With r2SCAN, we obtain for Fe$_{3}$NiSi (space group P2$_{1}$3) an electronic DOS at the Fermi energy of 0.71 per eV per atom.

Calculations on Pd$_{6}$In$_{5}$Ga (space group Cmmm) with r2SCAN yield an electronic DOS at the Fermi energy of 0.28 per eV per atom.

With r2SCAN+rVV10, we obtain for Sr$_{3}$Pd$_{4}$Bi$_{4}$ (space group Immm) an electronic DOS at the Fermi energy of 0.47 per eV per atom.

With r2SCAN, we obtain for Na4NpTa3N8 (space group R-3m) an electronic DOS at the Fermi energy of 0.17 per eV per atom.

With r2SCAN, we obtain for Ba$_{2}$Ag$_{3}$Ge (space group Pmm2) an electronic DOS at the Fermi energy of 0.69 per eV per atom.

With r2SCAN, we obtain for Mg$_{2}$PdSi (space group P6$_{3}$/mmc) an electronic DOS at the Fermi energy of 0.29 per eV per atom.

With r2SCAN, we obtain for Ca$_{2}$In (space group P6$_{3}$/mmc) an electronic DOS at the Fermi energy of 1.16 per eV per atom.

With r2SCAN, we obtain for Rh$_{6}$PtZn (space group C2/m) an electronic DOS at the Fermi energy of 1.09 per eV per atom.